Computed values

When Ge-doped t-ZrO2 (P42/nmc, 6.25% Ge on cation sites) (lattice-matched to the polar phase's (001) plane under -1% biaxial strain, own minimum-energy orientation, cation disorder from a single Zr30Ge2O64 SQS) is calculated with PBEsol (remark: not checked against measurements), the theoretical electronic band gap (counting any defect levels) is 4.18 eV.